DFT results

a-InGaO (In:Ga = 1:5), O atom (bonded to 1 In and 2 Ga; 3.55 Å from the defect) at an O vacancy (charge 0; the missing O was bonded to 1 In and 2 Ga; nearest metals Ga at 1.3 Å, Ga at 1.4 Å, In at 2.6 Å, Ga at 3.3 Å and In at 3.7 Å) / r²SCAN (remark: such values missed their lab check; a learned potential made the glass) / oxygen-17 quadrupolar coupling C_Q 4.07 MHz / electric-field-gradient (EFG) asymmetry η 0.73
Si2H6 on Si-terminated tetragonal WSi2(112) with 14.5 preadsorbed Si atoms/nm², 1.24 nm² cell / rev-vdW-DF2 (remark: this method missed its lab check on clean surfaces; the surface itself rearranges; the layer rearranges into a lower form than its reference; an adsorbed state may be short-lived; the search may have missed a lower arrangement of the layer) / energy of adsorption (negative = exothermic) -0.65 eV / ΔΔE_ads vs. clean surface (positive = weaker binding) -0.26 eV
NbC [Fm-3m, No. 225], Cl trapped at a vacancy of Nb, Cl next to 5 Nb and 9 C, host C displaced off the lattice sites / r²SCAN (remark: rough, from a coarse k-mesh) / V_rel 7.2 Å3
the reaction HCOOH* → HCOO* + H* on Ir(111) precovered with 7.8 CO per nm², 1.03 nm² cell / harmonic transition-state theory on RPBE//rev-vdW-DF2 (remark: the layer rearranges into a higher form than its reference, and a lower one may exist) / log₁₀(k_−1/s⁻¹), reverse step, per site with θ = 1 for each reacting adsorbate, T = 300 °C 7.3
the reaction HCHO* → HCO* + H* on Ru(0001) precovered with 1.9 (Cp) per nm², 1.59 nm² cell / rev-vdW-DF2 (remark: a reactant or product has no intact minimum) / C–H distance in the transition state, breaking bond 1.57 Å / imaginary frequency of the transition state (magnitude, rigid slab) 690 1/cm / net Bader charge of the adsorbate at the transition state -0.70 e / ΔZPE‡ (forward) -0.07 eV
N on C's site with added H near the interface of SiO2 on the polar faces of 4H-SiC, 3.9 Å into the 4H-SiC from interface 1, the Si face, (0001), of 4H-SiC against SiO2 / HSE (remark: one site in one model; the passivant doesn't stay bonded at the defect; not checked against measurements) / E_b(H) at constant q = 0 (vs. free H atom, E_b > 0 means bound) 2.33 eV / H removal energy referenced to the free atom at E_F = (E_c + E_v)/2 of 4H-SiC (positive if bound) 0.61 eV / energy released on binding a free H atom with the Fermi level at the bottom of the 4H-SiC conduction band 2.18 eV
dimerized Si0.5Ge0.5(100)-(2×1) with all dimer atoms singly capped by hydrogen, etch step (*Ge)2(*SiH)Ge• + Br2(g) → (*Ge)2(*SiH)GeBr + Br(g) (the dangling bond taking Br from Br2), 1.22 nm² cell / r2SCAN+rVV10 (remark: not checked against measurements; one random arrangement of the alloy; other bonds change too; without the halogen atom's spin-orbit coupling) / net energy change from isolated reactants to isolated products -1.11 eV
Pd2Si [P-62m], Ta migration by the vacancy mechanism, on Pd's site, paired with a vacancy of Pd / PBEsol on r2SCAN geometries (remark: the same calculation in r2SCAN missed its lab check) / Q at fixed vacancy concentration 1.62 eV
C_O with added H near the a-SiO2/a-InGaZnO4 interface, 2.2 Å into the amorphous InGaZnO4 from interface 2 / TASK (remark: one site in one model; a metastable level in HSE06; the glass itself may hold the carrier; the same calculation in HSE06 missed its lab check) / ε(0/-1) − E_VBM, a-InGaZnO4 1.57 eV
a-InZnO (In:Zn = 1:2), Zn atom (neighbours O at 1.93, 1.97, 2.02 and 2.09 Å; nearest metal Zn at 2.65 Å), defect-free, quenched sample 3 / r²SCAN (remark: not checked against measurements; a learned potential made the glass) / initial-state chemical shift of the Zn 1s binding energy from its mean in the defect-free film 0.16 eV
wet-etch reaction in which HF in water breaks the Si-Si bond of silicon modeled as a SiF3-SiH(SiH3)2 cluster, 3 further explicit waters, etchant at 1 mol/L, associative path / ωB97M-V/SMD//B3LYP-D4 (remark: this method missed its lab check; B3LYP-D4 and ωB97M-V disagree, so the saddle may be misplaced; a lower path may exist) / gas-phase electronic component of the free-energy barrier at 25 °C 73.9 kJ mol⁻¹ / continuum solvation correction ΔΔG_solv to the free-energy barrier at 25 °C -37.4 kJ mol⁻¹ / ΔZPE‡ at 25 °C 1.0 kJ mol⁻¹ / ΔH‡_thermal (25 °C, excl. ZPE) 3.4 kJ mol⁻¹ / entropy term (-TΔS) of the free energy barrier at 25 °C 42.6 kJ mol⁻¹
isolated Ga adatom on Mo(110) / r2SCAN+rVV10 / d(ad–Mo), shortest, most stable site 2.53 Å / adsorption height at the most stable site, measured from the clean surface's topmost atom 1.92 Å / q_Bader at the most stable adsorption site -0.17 e / unsigned Hirshfeld spin moment of the adatom in its ground-state adsorption site 0.00 Bohr magnetons